Q: What does DFT (r2SCAN) give for CaMg3O4 (Cmmm)?
A: The r.m.s. amplitude of vibration of calcium parallel to the a axis at 298 K is 0.060 Å, the b-axis RMS displacement of Ca at 298 K is 0.060 Å, the rms displacement of Ca along c at 298 K is 0.059 Å, the r.m.s. amplitude of vibration of magnesium parallel to the a axis at 298 K is 0.070 Å, the b-axis RMS displacement of Mg at 298 K is 0.070 Å and the rms displacement of Mg along c at 298 K is 0.071 Å.